First-principles data

| Formula | Theory | Remark | Shortest adsorbate-to-substrate Si–Ti bond distance [angstrom] | Shortest adsorbate-to-substrate H–Ti bond distance [angstrom] | Longest Si-H bond length in the adsorbate [angstrom] | d_Si–Si of the adsorbed species [angstrom] |
|---|---|---|---|---|---|---|
| SiH3SiH2 adsorbed on the Si/Ti termination of Ti5Si3(0001) | rev-vdW-DF2 | the program warned about an electronic state | 2.53 | 2.02 | 1.57 | 2.30 |